compound  system  method  remark  EB(Ge 3d5/2) (adsorbate-free surface E_vac = 0, calibrated to one experimental line) [eV]  Ge 3d5/2 core-level shift with respect to the substrate line [eV]  initial-state contribution to the Ge 3d5/2 core-level shift relative to the substrate peak [eV]  final-state component of the Ge 3d5/2 CLS (referenced to the substrate line) [eV]
bare Ge(100) p(2×2) surface with tilted dimers  surface Ge atom (bonded to 3 Ge, and to O of the adsorbate; 3.2 Å below the adsorbate-free surface's top heavy atom) beside reacted O3 (split into O (on Ge) and O2 (on Ge)), coverage 0.78 × 10¹⁴ cm⁻²  r²SCAN ΔSCF on r²SCAN+rVV10 geometries  a 3p hole stands in for the 3d one; other products may be lower  34.40  0.60  0.47  0.13